Calculated properties

We ran r2SCAN+rVV10 on an adatom of vanadium on free-standing monolayer 2H-WS2 (remark: not checked against measurements) and found that its binding energy of the free neutral atom to the sheet (positive if bound) is 1.95 eV. When Au adatom on free-standing monolayer BiOCl is calculated with HSE (remark: depends on the cell's size; the same atoms are lower as another defect; not checked against measurements), the binding energy of the free neutral atom to the sheet (positive if bound) is 0.25 eV. We ran rev-vdW-DF2 on Sc_ad on free-standing ML 2H-MoSe2 (remark: the same atoms are lower as another defect; not checked against measurements) and found that its binding energy of the free neutral atom to the sheet (positive if bound) is 1.92 eV. We ran rev-vdW-DF2 on an adatom of Sb on free-standing monolayer GaSe (remark: not checked against measurements) and found that its binding energy of the free neutral atom to the sheet (positive if bound) is 0.26 eV. We ran rev-vdW-DF2 on Cr adatom on free-standing monolayer InSe (remark: not checked against measurements) and found that its binding energy of the free neutral atom to the sheet (positive if bound) is 1.67 eV. We ran r2SCAN+rVV10 on Co adatom on freestanding monolayer 1T-HfS2 (remark: depends on the cell's size; not checked against measurements) and found that its binding energy of the free neutral atom to the sheet (positive if bound) is 3.56 eV. When H interstitial impurity inside a free-standing octahedral (1T) ZrSe2 monolayer is calculated with r2SCAN+rVV10 (remark: depends on the cell's size; the same atoms are lower as another defect; not checked against measurements), the binding energy of the free neutral atom to the sheet (positive if bound) is 0.97 eV. When interstitial Mo inside the layer in free-standing monolayer MoSi2N4 is calculated with rev-vdW-DF2 (remark: the same atoms are lower as another defect; not checked against measurements), the binding energy of the free neutral atom to the sheet (positive if bound) is -1.25 eV.